According to HSE06, monoclinic CoPTe (001) (space group P2_1/c, no. 14) (11.5 Å thick film) has an E_vac − E_VBM of 5.0 eV. According to r²SCAN, a (001)-oriented slab of strontium nitride fluoride (thickness ≈ 13 Å, Br substituted for the outermost F) has an E_vac − E_VBM of 3.9 eV. According to r²SCAN, the point defect Sb_Bi (site 1 of 2) in a sheet of SnGeBi4Te8 (12.5% Sb substitution) has an E_vac − E_VBM of 5.1 eV. At the r²SCAN level, rhombohedral InBiSe2 (11-20) (space group R3m, no. 160) (4.2 Å thick film) shows an E_vac − E_VBM of 5.0 eV. At the r²SCAN level, orthorhombic GaAlSb2 (100) (space group Pmn2_1, no. 31) (4.3 Å thick film) shows an E_vac − E_VBM of 5.5 eV. At the r²SCAN level, an atomically thin sheet of mercury diiodide shows an E_vac − E_VBM of 6.7 eV. According to rev-vdW-DF2, an atomically thin sheet of hexagonal aluminium monoselenide (space group P6_3mc, no. 186) (2 layers thick) has an E_vac − E_VBM of 5.8 eV. According to PBEsol, tetragonal Cd5SSe4 (100) (space group I-4m2, no. 119) (6.4 Å thick film) has an E_vac − E_VBM of 5.6 eV. According to r²SCAN, monoclinic LiVF6 (010) (space group C2/m, no. 12) (10.8 Å thick film) has an E_vac − E_VBM of 10.0 eV. According to HSE06, orthorhombic CdZn2S3 (100) (space group Imm2, no. 44) (7.7 Å thick film) has an E_vac − E_VBM of 6.7 eV. According to HSE06, monoclinic Ag2MnCr2S6 (110) (space group C2/m, no. 12) (10.1 Å thick film) has an E_vac − E_VBM of 5.7 eV. At the LDA level, the neutral point defect Vac_Te in a sheet of ZrTeS4 (supercell size: 36 atoms) shows an E_vac − E_VBM of 6.7 eV. At the r²SCAN level, the (010) surface of K2AuAgO4 (space group Amm2) (4.3 Å film) shows an E_vac − E_VBM of 3.9 eV. According to HSE06, the (100) surface of CdZn4Te5 (space group I-4) (9.7 Å film) has an E_vac − E_VBM of 5.8 eV. According to HISS, rhombohedral MgPb3S4 (11-20) (space group R-3m, no. 166) (4.0 Å thick film) has an E_vac − E_VBM of 5.9 eV. At the HISS level, the (010) surface of Pb4O2SBr2 (space group C2/m) (6.1 Å film) shows an E_vac − E_VBM of 5.7 eV. At the N12-SX level, monoclinic Cd2Zn3Se2Te3 (010) (space group Cm, no. 8) (6.4 Å thick film) shows an E_vac − E_VBM of 5.7 eV. At the PBEsol+D3 level, monoclinic CsAlSe2 (100) (space group C2/c, no. 15) (10.6 Å thick film) shows an E_vac − E_VBM of 4.5 eV. According to r²SCAN, the (100) surface of CsNaTe (space group P4/nmm) (13.1 Å film) has an E_vac − E_VBM of 3.9 eV. According to LDA, orthorhombic In5PAsSb3 (010) (space group Imm2, no. 44) (8.9 Å thick film) has an E_vac − E_VBM of 4.8 eV. According to HSE06, monoclinic RbAgHgSe2 (010) (space group C2/m, no. 12) (8.8 Å thick film) has an E_vac − E_VBM of 4.7 eV. At the r²SCAN+D4 level, orthorhombic GaAlNAs (100) (space group Pmn2_1, no. 31) (6.9 Å thick film) shows an E_vac − E_VBM of 5.4 eV. According to LDA, an atomically thin sheet of monoclinic Hf2TiS4Se2 (space group C2/m, no. 12) (2 layers thick) has an E_vac − E_VBM of 5.8 eV. According to LDA, hexagonal disodium diselenide (11-20) (space group P6_3/mmc, no. 194) (11.6 Å thick film) has an E_vac − E_VBM of 4.3 eV.